* an isolated pair of neutral Be and Mn atoms, lowest electronic state found, relative to the separate atoms: scalar-relativistic LDA (remark: not checked against measurements) interatomic potential energy U(r) at r = 0.8 Å 44.83 eV, interatomic potential energy U(r) at r = 0.9 Å 26.02 eV, interatomic potential energy U(r) at r = 1 Å 15.38 eV, interatomic potential energy U(r) at r = 1.1 Å 9.364 eV, interatomic potential energy U(r) at r = 1.2 Å 5.851 eV, interatomic potential energy U(r) at r = 1.3 Å 3.632 eV